Simulation summary

According to r2SCAN meta-GGA, Ti3Cu4Al2(11-20) surface (P-3m1, trigonal) (6.4 Å film) has a mean NN distance of 2.541 Å, a height difference between the highest and lowest nuclei in the film of 4.365 Å and a minimum distance between any two atoms of 2.502 Å.
At the HSE06 hybrid DFT level, Ru2Ni2Cu3(11-20) surface (R3m, rhombohedral) (6.4 Å film) shows a total magnetic moment per atom of 0.60 μB per atom.
According to rev-vdW-DF2, Bi2As2Se4TeS (P2/m) has a computed energy gap of 0.26 eV.
According to r2SCAN+rVV10, an atomically thin sheet of Sn2InSbTe5 (Cmc21, orthorhombic) (2 layers) has a m_h* (harmonic average over directions) of 0.195 mₑ.